Computed values

According to PBEsol, Li2ScTlS2Se2 (P1) has a Voigt–Reuss–Hill shear modulus of 10.23 GPa, an aggregate Young's modulus Y (VRH) of 27.87 GPa, a maximum zone-centre vibrational frequency of the computational cell of 364.1 cm^-1, a mixing energy relative to LiTlSSe and LiScSSe in the Cc structure of 8.202 meV/atom, a ν<sub>H</sub> of 0.363 and a polycrystalline longitudinal sound velocity of 3.393 km/s.
At the PBEsol level, RbSnSb (No. 160) shows a Voigt–Reuss–Hill shear modulus of 14.08 GPa, an aggregate Young's modulus Y (VRH) of 35.11 GPa, a C11 of 45.29 GPa, a C12 of 14.72 GPa and a C13 of 12.14 GPa.